DFT results

With optB88-vdW//r2SCAN+rVV10, we obtain for the reaction HfCp(NMe2)3 → Hf(C5H5)(NMe2)2* + NMe2* (HfCp(NMe2)3 = (cyclopentadienyl)tris(dimethylamido)hafnium) at a full inhibitor layer of HCOOH (bound by HCOOH → CHO2* + ½ H2; 7.4 per nm²), less one molecule per cell, on clean (110) facet of W (A = 1.48 nm² per cell) (remark: not checked against measurements; from a constrained structure, not a true saddle; the inhibitors move aside, over an unknown barrier) an apparent barrier (transition state vs. separated reactants) of 2.71 eV, a surface reaction barrier starting from the adsorbed state of 3.88 eV and a ΔETS, inhibited minus uninhibited surface, each at its best site of 4.94 eV.
With HSE06 on r2SCAN geometries, we obtain for an O atom (bonded to 2 In and 1 Ga; 2.40 Å from the defect) at interstitial H (charge +1; as a hydroxyl; nearest metals Ga at 2.5 Å, In at 2.7 Å, In at 3.0 Å, In at 3.3 Å and Zn at 3.5 Å) in amorphous In-Ga-Zn-O (In:Ga:Zn = 2:1:1) (remark: such values missed their lab check; a learned potential made the glass) a nuclear quadrupole coupling constant C_Q of ¹⁷O of 4.99 MHz.
Calculations on N-doped amorphous In-Ga-O (one N_O, In:Ga = 2:1) (O site, original bond lengths 1.90 Å (Ga), 2.03 Å (In), 2.18 Å (In), Fermi energy at the CBM, relative to ½N2 and ½O2) with HISS (remark: a learned potential made the glass; not checked against measurements, and a related check on crystals missed; one site in one model) yield a defect formation energy E^f[X^q] for q = +1 of 5.57 eV and a defect formation energy E^f[X^q] for q = -1 of 4.58 eV.
With r2SCAN+rVV10//rev-vdW-DF2, we obtain for PF3 adsorbed on Si-terminated CoSi2(111) (remark: the same calculation in rev-vdW-DF2 missed its lab check) an adsorption energy, with more negative values meaning stronger binding of -1.69 eV and a formation energy w.r.t. HF(g) + PH3(g) + H2(g) of -3.09 eV.
Calculations on gaseous ZrCp2H2 with PBE0-D3(BJ) yield a shortest centre–ligand Zr–C bond length of 2.471 angstrom, a longest center-to-ligand Zr-C distance of 2.515 angstrom, a d(Zr-H), centre to ligand of 1.861 angstrom, an IAO atomic charge at the Zr center of 1.06 e and a net atomic charge of the central zirconium atom by Bader partitioning of 2.01 e.
With HSE06, we obtain for Cl-doped amorphous In-Ga-O (one Cl_O, In:Ga = 1:2) (site: O, original bonds: O–Ga 1.84 Å, O–Ga 1.88 Å, O–In 2.17 Å) (remark: a learned potential made the glass; not checked against measurements; one site in one model; includes a lasting rearrangement of the glass) a transition level (+/-) below Ec of -0.61 eV.
With rev-vdW-DF2, we obtain for the decomposition of surface-bound N2O to surface-bound NO and nitrogen adatom on Rh(111) a breaking N–N bond length in the transition state of 1.62 angstrom, a ν‡ (magnitude of the imaginary frequency, fixed slab) of 314 1/cm, a net Bader charge of the adsorbate at the transition state of -0.92 e and a ZPE correction to the forward barrier of -0.05 eV.
Calculations on the reaction AlH(N(CH3)2)2* → Al(N(CH3)2)2* + H* on Al-terminated RuAl(100) with optB88-vdW//rev-vdW-DF2 (remark: this method puts whole depositions too far uphill) yield an energy change of the surface reaction, each species adsorbed on its own of 0.93 eV.
With optB88-vdW//r2SCAN+rVV10, we obtain for the reaction Ru(tmm)(CO)3 → C7H5O3Ru* + H* (by C-H scission; Ru(tmm)(CO)3 = tricarbonyl(trimethylenemethane)ruthenium) at a full inhibitor layer of acetic acid (bound by AcOH → C2H3O* + O* + ½ H2; 3.9 per nm²), less one molecule per cell, on clean (110) facet of Mo (A = 1.54 nm² per cell) (remark: not checked against measurements) an apparent barrier (transition state vs. separated reactants) of 0.49 eV, a surface reaction barrier starting from the adsorbed state of 0.99 eV and a ΔETS, inhibited minus uninhibited surface, each at its best site of 4.78 eV.
Calculations on hcp Ti (11-23)[1-100] symmetric tilt grain boundary with r²SCAN (remark: r2SCAN puts another bulk phase lower; may depend on the cell's size; the boundary is a wide layer) yield a radius of the largest sphere that contains no nucleus of 2.07 angstrom.
Calculations on a complex of a substitutional silicon impurity at the aluminum site and a substitutional silicon impurity at the aluminum site in corundum (Al2O3) (charge -2, atom: Si with 3 O at 1.64 Å and 1 Si at 2.17 Å, part of the defect) with r²SCAN (remark: leaves out electrons in basins with no nucleus) yield a ground-state q_Bader(Si) of 2.73 e.
With ωB97X-D3(BJ), we obtain for gaseous Mo(OMe)4⁻ (quartet, anion of: tetramethoxomolybdenum) (remark: a ground state's spin is unsure) a distance from the molybdenum centre to a ligand oxygen atom of 1.993 angstrom, a smallest oxygen–molybdenum–oxygen angle of 90 degrees and a θ_max(O–Mo–O) of 180 degrees.